Within r2SCAN+U+rVV10, CrGe2F6 (space group No. 15) is found to have a pressure derivative of the band gap of 26.1 meV/GPa, a calculated volume deformation potential of the band gap aV of -0.63 eV, a calculated direct-gap volume deformation potential aV of -0.71 eV, a d ln M/d ln V of 0.02 and a B of 24.3 GPa. Within r2SCAN+U, NiLa2GeO6 (space group No. 12) is found to have an EFG Vzz (La) of -9.85 ×10²¹ V/m², a ηQ(La) of 0.74, an absolute value of the nuclear quadrupole coupling constant of lanthanum of 49.1 MHz, a highest pure quadrupole resonance frequency of lanthanum of 9.90 MHz, an EFG Vzz (Ni) of 0.157 ×10²¹ V/m² and a ηQ(Ni) of 0.11. Within r2SCAN meta-GGA, Ga3AgSr (space group No. 119) is found to have a λ at the reflectance dip of 670 nm and a reflectance at the dip of 48 %. Fe2Cs8O7 (space group No. 14) was studied in r2SCAN+U, where its E_f equals -1.5 eV atom⁻¹. Within r2SCAN meta-GGA, Zn6AuPt (space group No. 166) is found to have an interband part of Im ε(ω) at a photon energy of 0.5 eV of 28, an interband part of Im ε(ω) at a photon energy of 0.75 eV of 22, an interband part of Im ε(ω) at a photon energy of 1 eV of 9.2, an interband part of Im ε(ω) at a photon energy of 1.25 eV of 8.6, an interband part of Im ε(ω) at a photon energy of 1.5 eV of 12 and an interband part of Im ε(ω) at a photon energy of 2 eV of 18. Ga4Ir5Ru (space group No. 123) was studied in r2SCAN meta-GGA, where its real part of the dielectric function at 633 nm equals -7.1 and its Im(ε) at 633 nm equals 20. InMgBaGe2 (space group No. 119) was studied in r2SCAN meta-GGA, where its smallest germanium–germanium separation d_min equals 2.82 angstrom, its nearest-neighbour In–Ge distance equals 2.83 angstrom, its nearest-neighbour Mg–Ge distance equals 2.83 angstrom and its nearest-neighbour Ba–Ge distance equals 3.51 angstrom. SnRb2Br4 (space group No. 65) was studied in r2SCAN + spin-orbit coupling, where its VB spin splitting equals 0.00 meV, its valence-band linear Rashba/Dresselhaus spin-splitting coefficient equals 0.00 eV Å, its conduction band spin-splitting energy equals 0.00 meV and its SOC-induced spin-splitting parameter α (conduction band) equals 0.00 eV Å. MnCu7Zn4 (space group P-1) was studied in r2SCAN meta-GGA, where its maximum spin moment within an atomic sphere equals 3.86 μB. IrSr2O3 (space group No. 71) was studied in r2SCAN meta-GGA, where its N_4d(EF) of Sr in states/(eV·Sr atom) equals 0.027, its N_5d(EF) of Ir in states/(eV·Ir atom) equals 0.97 and its N_2p(EF) of O in states/(eV·O atom) equals 0.14. Within r2SCAN+U shifted to the HSE06 gap, CoBaP2O7 (space group No. 14) is found to have a photon energy hν at the 1 per micron onset of direct absorption of 4.95 eV, a calculated absorption onset relative to the band gap of 0.07 eV, a photon energy hν at the 10 per micron onset of direct absorption of 6.74 eV, an optical absorption coefficient for vertical transitions at a wavelength of 589 nm of 0.00 per μm and an ideal PCE at 0.5 μm absorber thickness (direct transitions only) of 0.0 %. La8GeTe4S3 (space group No. 166) was studied in r2SCAN+rVV10, where its N_5d(EF) of La in states/(eV·La atom) equals 0.69, its N_4f(EF) of La in states/(eV·La atom) equals 0.13, its N_4s(EF) of Ge in states/(eV·Ge atom) equals 0.004, its N_4p(EF) of Ge in states/(eV·Ge atom) equals 0.14, its N_5s(EF) of Te in states/(eV·Te atom) equals 0.003 and its N_5p(EF) of Te in states/(eV·Te atom) equals 0.078. ordered PdGe0.25Si0.75 (space group No. 6) was studied in r2SCAN meta-GGA, where its Pd 4d orbital occupancy per atom equals 9.2, its palladium 4d band centre (filled states only, Fermi level at zero) equals -4.49 eV, its Ge 4s orbital occupancy per atom equals 1.5, its germanium 4s band centre (filled states only, Fermi level at zero) equals -9.12 eV, its Ge 4p orbital occupancy per atom equals 2.7 and its germanium 4p band centre (filled states only, Fermi level at zero) equals -4.23 eV. Within r2SCAN meta-GGA, TaInCoS3 (space group No. 11) is found to have a N_3d(EF) of Co in states/(eV·Co atom) of 0.40, a N_5s(EF) of In in states/(eV·In atom) of 0.014, a N_5p(EF) of In in states/(eV·In atom) of 0.071, a N_5d(EF) of Ta in states/(eV·Ta atom) of 0.46 and a N_3p(EF) of S in states/(eV·S atom) of 0.055. Within r2SCAN meta-GGA, AgNi2Sc5 (space group No. 140) is found to have an ωp of 1.92 eV, an rms band velocity at the Fermi level of 1.84 ×10⁵ m/s, a ρ0λ product of 28.1 ×10⁻¹⁶ Ω m², a lowest Drude plasma frequency of 1.83 eV, a maximum Drude plasma frequency of 2.08 eV and an electrical resistivity times electron mean free path (ρ·λ) for transport along the best axis of 27.1 ×10⁻¹⁶ Ω m². Within r2SCAN meta-GGA, WVAgO6 (space group No. 163) is found to have a VB1–VB2 splitting of 0.33 eV.